First-principles data

O vacancy with added H near the amorphous Al2O3/amorphous In3GaZn2O8 interface (1.3 Å from interface 1 on the amorphous Al2O3 side) was studied in DFT-r2SCAN (remark: one site in one model; a nearby site is lower; a lower state of another sort isn't counted; a lower structure may be missing; the passivant doesn't stay bonded at the defect; includes a wider rearrangement of the stack; its depth differs with its charge; not checked against measurements), where its E_bind (> 0 if bound) relative to interstitial H 5.8 Å into amorphous Al2O3, EF at VBM (a-In3GaZn2O8) equals 1.23 eV and its binding energy (positive if bound) relative to interstitial H 5.8 Å into the amorphous Al2O3, Fermi level at the CBM of amorphous In3GaZn2O8 equals 1.23 eV.